Simulation summary

Q: What does HSE06 give for CdAlBO₄ (space group I4̄)?
A: The calculated bandgap energy is 4.85 eV.

Task: estimate the HSE06 result for RbMgRu₂O₈ (space group P3̄).
Answer: calculated bandgap energy 0.00 eV

Task: estimate the HSE06 result for Ba₁₀MgMn₆O₂₄F₂ (space group P1).
Answer: calculated bandgap energy 2.72 eV

Q: What does HSE06 give for NbRh₅ (space group Cmmm)?
A: The calculated bandgap energy is 0.00 eV.

Q: What does HSE06 give for C₁₇H₁₇NO (space group P2₁)?
A: The calculated bandgap energy is 3.69 eV.

Q: What does r²SCAN+rVV10 give for La4GeAs2Te (space group P2/m)?
A: The calculated bandgap energy is 0.00 eV.

Task: estimate the HSE06 result for RbTl₂SeF (space group P2₁/m).
Answer: calculated bandgap energy 1.42 eV

Task: estimate the r²SCAN+rVV10 result for KCeAuTe₃ (space group P2₁/m).
Answer: calculated bandgap energy 0.00 eV

Task: estimate the r²SCAN+rVV10 result for Ta₄Pt₃S₁₆ (space group C2/m).
Answer: calculated bandgap energy 0.00 eV

Task: estimate the HSE06 result for Rb₂Ga₂O(PO₄)₂ (space group P1̄).
Answer: calculated bandgap energy 5.96 eV

Task: estimate the r²SCAN result for Au₄Ga₂Bi₃ (space group C2/m).
Answer: calculated bandgap energy 0.00 eV

Q: What does HSE06 give for KAgBiCl₆ (space group C2)?
A: The calculated bandgap energy is 1.49 eV.